We ran r2SCAN (VASP) on interstitial Cu at the I3 (T2) stacking fault on (0001) in Ge (P6<sub>3</sub>/mmc) (charge +1, relative to its lowest site in the bulk) (remark: not checked against measurements; the reference site may not be converged) and found that its site energy at 0.0 Å from the fault center with 6 Ge neighbors (lower of 2 distinct values) is 0.090 eV, its highest of 2 different relative site energies adjacent to 6 germanium atoms at a distance of 0.0 Å from the middle of the fault is 0.301 eV, its E<sub>seg</sub> (1.7 Å from the fault midplane, coordinated by 6 Ge) is 0.057 eV, its E<sub>seg</sub> (2.9 Å from the fault midplane, coordinated by 4 Ge) is 0.135 eV, its E<sub>seg</sub> (3.3 Å from the fault midplane, coordinated by 6 Ge) is 0.078 eV and its E<sub>seg</sub> (3.6 Å from the fault midplane, coordinated by 4 Ge) is 0.134 eV.